{"compound": "ScAl3O6", "space_group": "R-3", "method": "r2SCAN", "enthalpy of formation [eV atom⁻¹]": -3.39}
{"compound": "Ag7Se2S2", "space_group": "Cm", "method": "r2SCAN", "enthalpy of formation [eV atom⁻¹]": -0.09}
{"compound": "InTa6Si6N15", "space_group": "P-62m", "method": "r2SCAN", "enthalpy of formation [eV atom⁻¹]": -1.17}
{"compound": "W3NiGa2C", "space_group": "Fd-3m", "method": "PBEsol", "enthalpy of formation [eV atom⁻¹]": -0.15}